Within r²SCAN, O at an interstitial site in wurtzite gallium(III) nitride [P6_3mc, no. 186] (charge 0, atom: Ga with 1 O at 1.81 Å and 3 N at 1.91 to 1.94 Å, 1.8 Å from the defect) is found to have a ground-state partial charge on gallium from Bader analysis of 1.68 e and a Bader charge difference Δq of Ga (defective minus pristine crystal) of 0.07 e.